Computed values

a trigonal PbLi₂F₆(112̄0) slab [P3̄1m, No. 162] (5.0 Å thin film) was studied in HISS, where its electron affinity χ equals 5.55 eV.

Within r2SCAN+D3(BJ), a tetragonal Zn₃BeTe₄(100) slab [I4̄2m, No. 121] (14.9 Å thin film) is found to have a calculated bandgap energy of 1.31 eV.

Within PET-OMAD-S (machine-learned potential), a cubic InCuPdHf(110) slab [F4̄3m, No. 216] (13.6 Å thin film) is found to have an E_surf of 1.49 J m⁻².

A neutral Mo vacancy (site 3 of 5) in TaMo7N8 [Cm] (32-atom cell, from the pure elements) was studied in hybrid DFT (HSE06) (remark: doubtful: it includes the strain energy of another functional's geometry), where its defect formation enthalpy ΔHf equals 1.72 eV.